Computed values

Task: estimate the r²SCAN result for monoclinic Y5Tc2O12 (space group C2/m, no. 12).
Answer: electron effective mass along b 14 mₑ, effective electron mass at 3° to the a direction 21 mₑ and electron effective mass along a direction 3° from the reciprocal axis c* 34 mₑ